Formula & Symmetry & Method & Remark & Result & experimental value \\
\hline
Pt4MoZr & Pmmm & PBEsol & - & formation energy -0.66 eV/atom & - \\
Pt2Ir2Ca4C3N & Fmmm & r2SCAN & - & density 7.844 g/cm³; mean distance to the nearest neighbour 2.118 Å; lattice constant a 7.553 Å; lattice constant b 7.588 Å; lattice constant c 14.55 Å; mean distance from the Ca site to its 4 nearest neighbours 2.625 Å & - \\
Ca2CdMgO4 & R3m & SevenNet-l3i5 (machine-learned potential) & without LO-TO splitting & highest zone-center phonon 567 cm-1 & - \\
Ag2MgSiSe4 & I-42m & LDA & - & calculated smallest direct gap 0.606 eV & - \\
Cd5Zn3Se4Te4 & R3m & MACE-MPA-0 (machine-learned potential) & - & bulk modulus 41 GPa & - \\
NaPN2 & Fd-3m & MACE-MPA-0 (machine-learned potential) & - & formation energy -0.48 eV/atom & - \\
BeTe & P4_2/mnm & evGW0@r²SCAN & - & calculated band gap 3.12 eV & BeTe (F-43m): band gap = 2.8 eV \\
Li2NaRbS2 & P4mm & HSE12 & - & calculated band gap 3.63 eV & - \\
Pb2CdSnSe4 & R-3m & r²SCAN+rVV10 & - & volume 26.8 Å³/atom & - \\
In3Ag4Cu & P-6m2 & r2SCAN & - & volume 19.6 Å³/atom & - \\
Al3InP2Sb2 & Cmm2 & HSE06 & - & calculated band gap 1.12 eV & - \\
ZrTiSb & P4/nmm & PBEsol & - & formation energy -0.71 eV/atom & - \\
TiZrHfTe6 & P3m1 & r2SCAN & doubtful: it includes the strain energy of another functional's geometry & formation energy -0.95 eV/atom & - \\
Rh5Ge3 & Cmmm & r2SCAN & - & formation energy -0.42 eV/atom & - \\
LuTlSe2 & R-3m & PET-OMAD-S (machine-learned potential) & - & volume 26.7 Å³/atom & - \\
NiAs-type AlP & - & HSE06 & - & volume 15.9 Å³/atom & - \\